[DFT-r2SCAN] K₃Cl₂I(11-20) slab (#164), 11.4 Å film: surface energy γ = 0.24 J/m2